DFT results

Calculations on Te on Sb's site in half-Heusler ScPtSb (space group F-43m) with DD-RSH-CAM (remark: further charges may be stable) yield a transition level above valence band (+1/0) of 0.71 eV and a transition level below conduction band (+1/0) of 0.04 eV. With r2SCAN with HSE06 band edges, we obtain for an O self-interstitial in Ca5Ge3O11 (space group P-1) a transition level above valence band (+1/0) of 0.70 eV, a transition level below conduction band (+1/0) of 4.49 eV, a transition level above valence band (0/-1) of 2.45 eV, a transition level below conduction band (0/-1) of 2.74 eV, a transition level above valence band (-1/-2) of 2.73 eV and a transition level below conduction band (-1/-2) of 2.47 eV. With hybrid DFT (HSE06), we obtain for Br on Se's site in RhPSe (space group P213) (remark: further charges may be stable) a transition level above valence band (+1/0) of 1.83 eV and a transition level below conduction band (+1/0) of 0.02 eV. Calculations on substitutional Al on the Ga site in Ga3O3(PO4) (space group R3m) with r2SCAN with HSE06 band edges yield a transition level above valence band (+1/0) of 1.09 eV and a transition level below conduction band (+1/0) of 4.34 eV. Calculations on substitutional N on the Te site in Ag2CdSiTeSe3 (space group Cm) with DD-RSH-CAM yield a transition level above valence band (0/-1) of 0.10 eV and a transition level below conduction band (0/-1) of 1.42 eV. Calculations on a vacancy on the Sr sublattice in strontium scandate (space group Pnma) with r2SCAN with HSE06 band edges yield a transition level above valence band (-1/-2) of 1.05 eV and a transition level below conduction band (-1/-2) of 4.10 eV. With hybrid DFT (HSE06), we obtain for H at an interstitial site in ordered In0.5Ga0.5N (space group Pmc2_1) a transition level above valence band (+1/0) of 1.57 eV and a transition level below conduction band (+1/0) of 0.01 eV. Calculations on a Se self-interstitial in BaHgSe2 (space group Pmc2_1) with r2SCAN+rVV10 with HSE06 band edges (remark: further charges may be stable) yield a transition level above valence band (+2/+1) of 0.37 eV, a transition level below conduction band (+2/+1) of 1.19 eV, a transition level above valence band (+1/0) of 0.43 eV, a transition level below conduction band (+1/0) of 1.14 eV, a transition level above valence band (0/-2) of 1.50 eV and a transition level below conduction band (0/-2) of 0.06 eV. With r2SCAN with HSE06 band edges, we obtain for Cl on O's site in Ca3TeO6 (space group P21/c) (site 4e at 0.26 0.73 0.43) a transition level above valence band (+1/0) of 3.92 eV, a transition level below conduction band (+1/0) of 1.54 eV, a transition level above valence band (0/-1) of 4.03 eV and a transition level below conduction band (0/-1) of 1.42 eV. With r2SCAN with HSE06 band edges, we obtain for Mg vacancy in magnesite (MgCO3) (space group R-3c) (remark: further charges may be stable) a transition level above valence band (-1/-2) of 2.75 eV and a transition level below conduction band (-1/-2) of 4.41 eV. With r2SCAN+rVV10 with HSE06 band edges, we obtain for Cl on S's site in RbPaS3 (space group Pm-3m) a transition level above valence band (+1/0) of 1.59 eV and a transition level below conduction band (+1/0) of 0.53 eV. Calculations on substitutional Cr on the Ga site in ordered Ga0.875Al0.125P (space group F-43m) (site 4a at 0 0 0) with r2SCAN with HSE06 band edges yield a transition level above valence band (+1/0) of 0.50 eV, a transition level below conduction band (+1/0) of 1.77 eV, a transition level above valence band (0/-1) of 1.33 eV, a transition level below conduction band (0/-1) of 0.94 eV, a transition level above valence band (-1/-2) of 1.97 eV and a transition level below conduction band (-1/-2) of 0.30 eV. Calculations on an O self-interstitial in lanthanum zirconate (space group C2/m) with hybrid DFT (HSE06) (remark: further charges may be stable) yield a transition level above valence band (0/-2) of 2.89 eV and a transition level below conduction band (0/-2) of 2.75 eV. With r2SCAN with HSE06 band edges, we obtain for a vacancy on the La sublattice in LaGaOS2 (space group Pbcm) (remark: further charges may be stable) a transition level above valence band (+3/+1) of 0.52 eV, a transition level below conduction band (+3/+1) of 2.52 eV, a transition level above valence band (+1/-1) of 0.77 eV, a transition level below conduction band (+1/-1) of 2.27 eV, a transition level above valence band (-1/-3) of 1.10 eV and a transition level below conduction band (-1/-3) of 1.93 eV. Calculations on a Mg–H defect pair (Mg(Ti)–H(i)) in rutile (titania) with DFT (r2SCAN) (remark: sensitive to the host's soft mode; the host may rearrange around Mg_Ti–H_i(+1)) yield a transition level above valence band (+1/-1) of -0.31 eV. Calculations on substitutional Sb on the Se site in RbBSe3 (space group P2_1/c) (site 4e at 0.44 0.68 0.68) with r2SCAN+rVV10 with HSE06 band edges yield a transition level above valence band (0/-1) of 0.92 eV and a transition level below conduction band (0/-1) of 1.58 eV. With r2SCAN with HSE06 band edges, we obtain for interstitial H in Cs2LiAl3F12 (space group R-3m) a transition level above valence band (+1/-1) of 6.69 eV and a transition level below conduction band (+1/-1) of 2.93 eV. With hybrid DFT (HSE06), we obtain for an Al–Ca defect pair (Al(Ga)–Ca(Ga)) in β-gallia (space group C2/m) a transition level above valence band (+1/0) of 0.47 eV, a transition level below conduction band (+1/0) of 3.71 eV, a transition level above valence band (0/-1) of 0.81 eV and a transition level below conduction band (0/-1) of 3.37 eV. With hybrid DFT (HSE06), we obtain for Li on Al's site next to a vacancy of N in wurtzite AlN (space group P63mc) a transition level above valence band (+2/+1) of 0.32 eV, a transition level below conduction band (+2/+1) of 5.28 eV, a transition level above valence band (+1/0) of 1.94 eV, a transition level below conduction band (+1/0) of 3.65 eV, a transition level above valence band (0/-1) of 2.07 eV and a transition level below conduction band (0/-1) of 3.53 eV. Calculations on Ca on the Sb site in PbSb2O6-type calcium metaantimonate with r2SCAN with HSE06 band edges yield a transition level above valence band (-2/-3) of 3.32 eV and a transition level below conduction band (-2/-3) of 1.46 eV. With hybrid DFT (HSE06), we obtain for a vacancy on the Nb sublattice in Li8TaNb7O24 (space group R3) (site 9b at 0.17 0.83 0.11) (remark: further charges may be stable) a transition level above valence band (+3/+2) of 0.94 eV, a transition level below conduction band (+3/+2) of 4.19 eV, a transition level above valence band (+2/0) of 1.41 eV, a transition level below conduction band (+2/0) of 3.72 eV, a transition level above valence band (0/-5) of 2.50 eV and a transition level below conduction band (0/-5) of 2.63 eV. Calculations on a C–Na defect pair (C(O)–Na(i)) in alpha-quartz silicon dioxide with DFT (r2SCAN) (remark: C_O–Na_i(+1) is lower with its parts further apart) yield a transition level above valence band (+1/0) of 2.64 eV. With r2SCAN+rVV10 with HSE06 band edges, we obtain for substitutional Pm on the Cd site in Mg2CdSeS2 (space group Cmc2_1) (remark: further charges may be stable; 4f levels left out) a transition level above valence band (+1/-1) of 3.28 eV and a transition level below conduction band (+1/-1) of 0.16 eV. With hybrid DFT (HSE06), we obtain for Cd on Li's site in Li2CN2 (space group I4/mmm) a transition level above valence band (+1/-1) of 3.20 eV and a transition level below conduction band (+1/-1) of 1.69 eV.